Simulation summary

Crystal & Symmetry & Theory & Result \\
\hline
ThNi3Pt2 & Cmmm & r2SCAN meta-GGA & density 14.19 g/cc; cohesive energy per atom 5.89 eV/atom; electronic DOS g(E$_{F}$) 0.698 per eV per atom \\
MgFeCl$_{4}$ & Fdd2, No. 43 & r2SCAN+U & maximum local magnetic moment 3.63 Bohr magnetons; μ_0M_s 0.00 T; lowest energy among non-FM spin configurations, referenced to FM -12 meV per magnetic atom \\